## O2* → 2 O* on acac-precovered Ir(111) (3.1 acac/nm²), 1.61 nm² cell, acac: acetylacetonate
rev-vdW-DF2 results
remark: this method missed its lab check on clean surfaces' barriers; the layer has a lower arrangement that the search missed; counts from the reactant's rearranged layer; the search may have missed a lower arrangement of the layer; any barrier to entering the layer is left out
apparent activation barrier, referenced to the gas-phase reactant: -1.42 eV

## amorphous SiO2 with 4.1 × 10¹⁴ OH groups/cm², reaction O-H* + O-Si(OH)3* → (O)2Si(OH)2* + H2O (condensation; following O-H* + SiCl4 → O-SiCl3* + HCl and then O-SiCl3* + H2O → O-SiCl2(OH)* + HCl and then O-SiCl2(OH)* + H2O → O-SiCl(OH)2* + HCl and then O-SiCl(OH)2* + H2O → O-Si(OH)3* + HCl; the grafted Si is bonded to one O of the surface), in-plane supercell area of 1.45 nm²
HSE06-D3(BJ)//r²SCAN+rVV10 with a ωB97M-V cluster correction results
remark: not checked against measurements; one patch of a glass that a learned potential made
reaction energy to the separated products: 0.72 eV
reaction energy excluding product desorption: 0.23 eV
desorption energy E_des of the gaseous product: 0.49 eV

## cubic Y2O3 (space group Ia-3), In on Y's site next to a vacancy of Y, in the lowest form on its migration path
hybrid DFT (HSE06) results
remark: a rival form or path lies close; not checked against measurements
relaxation volume in charge state -3 with the Fermi level at the valence band maximum: 10.1 Å3
relaxation volume in charge state -3 with the Fermi level at the conduction band minimum: -3.8 Å3

## the reaction Ni(CH2CHCH2)(Cp)* → Ni(cyclo[CCHCHCHCH])(CH2CHCH2)* + H* on Si-terminated NiSi2(111) precovered with 7.8 Cl per nm², 1.15 nm² cell
harmonic transition-state theory on optB88-vdW//rev-vdW-DF2 results
remark: the same calculation in rev-vdW-DF2 missed its lab check on clean surfaces' barriers; the surface itself rearranges; the layer rearranges into a higher form than its reference, and a lower one may exist; a lower path may have been missed; may be too fast, as any rise to the separated fragments isn't counted
log10(k1/s⁻¹), forward step, T = 200 °C: -11.3
log10(k1/s⁻¹), forward step, T = 300 °C: -7.3
log10(k1/s⁻¹), forward step, T = 400 °C: -4.5
log10(sr) at 300 °C, with sr the reactive sticking coefficient without blocking by the layer: -17.4

## interstitial C near the interface of nitrided SiO2 on 4H-SiC(11-20), in a-SiO2 0.1 Å from interface 2, nearest neighbours 1 H + 1 N + 1 Si when q = +2, 1 O + 2 Si when q = -2
TASK results
remark: one site in one model; a metastable level in HSE06; includes a wider rearrangement of the stack; its rebonding leaves an atom further out short of a bond; not converged with the cell's size; the same calculation in HSE06 missed its lab check
(-1/-2) charge transition level above the VBM of 4H-SiC: 2.89 eV

## a-InZnO (In:Zn = 1:1), O atom (bonded to 2 In and 2 Zn; 3.45 Å from the defect) at an O vacancy (charge +2; the missing O was bonded to 4 In; nearest metals In at 2.3 Å, In at 2.5 Å, In at 2.7 Å, In at 2.8 Å and Zn at 3.1 Å)
LAK on r²SCAN geometries results
remark: such values missed their lab check; a learned potential made the glass; includes a lasting rearrangement of the glass
¹⁷O quadrupolar coupling constant C_Q: 1.83 MHz

## a-InGaZnO (In:Ga:Zn = 1:2:1), In atom (bonded to 6 O at 2.08 to 2.37 Å), quenched sample no. 8, free of defects
HSE06 on r²SCAN geometries results
remark: such values missed their lab check, which had only other elements; a learned potential made the glass
¹¹⁵In quadrupolar coupling constant C_Q: 211 MHz

## diamond (C), substitutional I impurity
DD-RSH-CAM results
highest stable charge q: 3 e
minimum stable charge state: -1 e